First-principles data

Formula	Case	Theory	Remark	Result
CdTe (F-43m) with Na replacing 6.25% of the Cd atoms (9.0×10²⁰ cm⁻³)	periodic doping with neutral atoms, cell held at the pristine r2SCAN+rVV10 size and shape	r²SCAN	not checked against measurements	SOC-induced change in E_VBM − E_F (undoped host, rigid-band approximation, same hole concentration) 0.146 eV
H-substituted α-Ga₂O₃ (R-3c, 1.04% H on the O site, 6.5×10²⁰ cm⁻³)	periodic charge-neutral doping, pristine r2SCAN lattice constants	r²SCAN	not checked against measurements	change in Fermi level penetration into the conduction band caused by the spin–orbit interaction (undoped host, rigid-band model, matched electron concentration) 0.000 eV